Simulation summary

the reaction Cu(hfac)2(g) + Al(CH3)3(g) → CuAl(s) + 7/4 Hhfac(g) + 3/4 CH3CCH(g) + 3/2 CH3F(g) + 1/2 CO(g), Hhfac: hexafluoroacetylacetone (enol), hfac: hexafluoroacetylacetonate by rev-vdW-DF2 (remark: this method missed its lab check, putting depositions too far uphill) -> ΔE_rxn (electronic) 0.73 eV, Gibbs free energy of reaction at 200 °C and 1 bar partial pressure of each gas -1.04 eV, Gibbs free energy of reaction at 300 °C and 1 bar partial pressure of each gas -1.39 eV, Gibbs free energy of reaction at 400 °C and 1 bar partial pressure of each gas -1.74 eV
α-germanium, S_Ge–Al_Ge, net spin 0 μB at charge +1 and 1 μB at charge 0 by HISS (remark: such barriers missed their lab check, and real ones can be far lower) -> non-radiative electron-capture barrier by Marcus theory, starting from charge state +1 0.30 eV, classical hole-capture energy barrier from the crossing of the configuration-coordinate curves, initial charge 0 2.10 eV
clean GaN(10-10) slab, N atom (bonded to 2 C and Si, and to Ga of the surface) of intact adsorbed SiMe3(NMe2), coverage 1.01 per nm² by HSE06 ΔSCF on r²SCAN+rVV10 geometries (remark: its lab check passed, but had no case like this; at best metastable, as a reacted form is lower) -> N 1s core ionization energy (relative to the vacuum level of the surface with no adsorbate, calibrated using one experimental peak) 404.79 eV, N 1s core-level shift with respect to the substrate line 3.00 eV
gaseous MoH(CO)3, name: tricarbonylhydridomolybdenum by binary-encounter-Bethe (BEB) theory on G0W0 levels//ωB97X-D3(BJ) (remark: not checked against measurements) -> total cross section for ionization by electron impact at 10 eV 0.569 Å², total cross section for ionization by electron impact at 12 eV 1.47 Å², total cross section for ionization by electron impact at 15 eV 2.79 Å², total cross section for ionization by electron impact at 20 eV 5.82 Å², total cross section for ionization by electron impact at 30 eV 10.4 Å², total cross section for ionization by electron impact at 50 eV 14.3 Å²
gaseous Ti(OMe)4(SMe2), name: (dimethyl sulfide)tetramethoxotitanium by G0W0@ωB97X-D3(BJ)//ωB97X-D3(BJ) (remark: not checked against measurements) -> ionisation energy of occupied level 13, counted from the highest, degenerate levels grouped 14.9 eV, ionisation energy of occupied level 14, counted from the highest, degenerate levels grouped 15.2 eV, ionisation energy of occupied level 15, counted from the highest, degenerate levels grouped 15.3 eV, ionisation energy of occupied level 16, counted from the highest, degenerate levels grouped 15.5 eV, ionisation energy of occupied level 17, counted from the highest, degenerate levels grouped 19.6 eV, ionisation energy of occupied level 18, counted from the highest, degenerate levels grouped 21.4 eV
clean (110) surface of molybdenum, band of the O-C stretch of CH3 bonded to O (one mode per cell) at the reacting site before the step OMe* + H* → MeOH (earlier: MeOH dissociates at a bond to H), 1.1 nm² cell by DFT-PBEsol (remark: not checked against measurements) -> IR intensity per cell with the field normal to the surface 42 km/mol
a Ga vacancy near the interface of SiO2 on GaN(1-100), 6.3 Å into the GaN from interface 1, at a site bonded to 4 N by DFT-HSE06 (remark: one site in one model; a broken-symmetry spin state) -> total spin magnetization in charge state +1 0.00 μ_B, closest N–N distance across the vacancy at charge +1 3.52 Å, maximum Hirshfeld spin moment on a single atom (N), charge state +1 0.76 μ_B
m-zirconium dioxide, Si_Zr–Ca_Zr, charge -1, spin 1/2, about C1 symmetry, nucleus: Zr with 7 O at 2.07 to 2.26 Å, 2.26 Å from the atom with the most spin by PBEsol on HSE06 geometries (remark: this charge is never the stable one; the isotropic part lacks core polarization) -> ⁹¹Zr anisotropic hyperfine coupling constant b (A∥ = a + 2b) -0.24 MHz
Co [Fm-3m], interstitial Ar, ferromagnetic, another low site, Ar takes a site of Co and pushes that atom out, Ar next to 13 Co, host Co displaced off the lattice sites, 0.08 Å from the nearest ideal Co site by PBEsol on rescaled RPBE geometries (remark: not checked against measurements; the small cell strains the interstitial, raising its energy) -> energy relative to RPBE's most stable site (Ar next to 4 Co), without zero-point energy 0.45 eV
first transition state in the aqueous cleavage of the Si-As bond of SiH2(OH)-AsH2 (a cluster model of arsenic-doped silicon) by OH⁻ with N(CH3)4⁺, 3 further explicit waters, etchant at 1 mol/L, its parts already together, associative path; at this point: Si-O forms and H transfer by B3LYP-D4/C-PCM -> distance between the central Si and the leaving As 2.403 Å, magnitude of the unstable-mode frequency 444 cm⁻¹, internuclear distance of the nascent Si–O bond 2.131 Å, angle between the forming bond and the leaving-group bond 85 deg
amorphous Ga-Zn oxide (Ga:Zn = 2:1), Zn atom (with a share of the trapped electrons; neighbours O at 1.93, 1.97 and 2.16 Å; nearest metal Ga at 2.37 Å; 4.59 Å from the defect) at an O vacancy holding one H (charge -1; as H on metal; the missing O was bonded to 2 Ga and 1 Zn; nearest metals Zn at 1.8 Å, Ga at 1.8 Å, Ga at 2.4 Å, Ga at 3.0 Å and Ga at 3.2 Å) by DFT-r2SCAN (remark: not checked against measurements; a learned potential made the glass; it may ionize in a larger cell; metals trap two of the electrons; without the cell's charged background, about 0.2 eV higher per unit of positive charge; with the core hole its sign may differ) -> initial-state Zn 1s core-level shift (CLS) from the mean Zn binding energy in the defect-free film 0.12 eV, defect-induced initial-state shift in the Zn 1s binding energy of the same atom 0.61 eV
purple plague (AuAl2) [#225], fluorite-type structure, in shear on (111) along [11-2], other stresses relaxed by DFT-r2SCAN -> ΔV/V_0 at shear strain γ = 1.4% 0.0 %, ΔV/V_0 at shear strain γ = 3.5% 0.0 %, ΔV/V_0 at shear strain γ = 7% 0.0 %, ΔV/V_0 at shear strain γ = 10.5% 0.1 %, ΔV/V_0 at shear strain γ = 14% 0.2 %, ΔV/V_0 at shear strain γ = 17.5% 0.4 %
16.4 Cl atoms nm⁻² on initially bare CoSi2(111) ending in a Si-Co-Si trilayer, reaction 1/2 Cl2(g) → Cl(surface), 1.10 nm² cell by r²SCAN+rVV10 (remark: not checked against measurements; a rebuilt layer, which a real surface needn't reach; r2SCAN+rVV10's magnetism here may be an artefact) -> ΔE_r averaged over coverage from 0 to this value -1.67 eV, mean differential reaction energy over the coverage step from 12.8 per nm² to this coverage -0.90 eV
orthorhombic (oIII, Pca2_1) ZrO2 with 1.56% of its oxygen sites left vacant without charge compensation, (111) film at 0% biaxial strain, Zr32O63 cell, uniform polarization reversal with oxygen crossing the cation planes, through Pbcm by DFT-r2SCAN (remark: the same calculation in r2SCAN+rVV10 missed its lab check; real films switch at far lower fields) -> forward intrinsic coercive field (maximum-slope estimate from the switching path) 14.2 MV/cm, intrinsic switching field from the maximum slope of the energy path, backward 14.3 MV/cm
reaction N2* → 2 N* on Si-terminated NbSi2(10-12) precovered with 5.9 N per nm², 1.53 nm² cell by harmonic transition-state theory on RPBE//rev-vdW-DF2 (remark: the surface itself rearranges; the layer rearranges into a lower form than its reference; counts from the reactant's rearranged layer) -> log10 k_b (s⁻¹ per site, unit coverages) at 300 °C -2.1
bare Cu(111), N atom (bonded to 2 C and Ge; N-C 1.44 to 1.45 Å, N-Ge 1.82 Å; one of 2 alike) of intact adsorbed Ge(NMe2)4, coverage 1.14 per nm² by r²SCAN on r²SCAN+rVV10 geometries -> ground-state q_Bader(N) -1.35 e